Calculated properties

When trigonal AlAs₂In₅P₄ (space group No. 156) is calculated with DFT (PBEsol), the calculated energy band gap is 0.27 eV.
When monoclinic CoIr₂PtSi₄ (space group No. 6) is calculated with DFT (PBEsol), the calculated energy band gap is 0.00 eV.
When tetragonal BaPbSr (space group No. 129) (lattice parameters set to BaCaPb values) is calculated with HISS, the calculated energy band gap is 0.40 eV.
When monoclinic ordered InTe₀.₂₅S₀.₇₅ (space group No. 12) (Cm ordered phase, 0% dissimilar pairs) is calculated with HSE06 hybrid DFT, the calculated energy band gap is 1.45 eV.
When orthorhombic CFeIrMgRu (space group No. 47) is calculated with r2SCAN+rVV10 (remark: not the ground state), the calculated energy band gap is 0.00 eV.
When Lu2C2N4O (space group C2/c) (-1% biaxial strain in the (001) plane) is calculated with HSE12, the calculated energy band gap is 5.33 eV.
When hexagonal BaSn₂ (space group No. 191) is calculated with DFT (PBEsol), the calculated energy band gap is 0.00 eV.
When trigonal C₅Si₂Ta₂W (space group No. 156) is calculated with HSE06 hybrid DFT, the calculated energy band gap is 0.00 eV.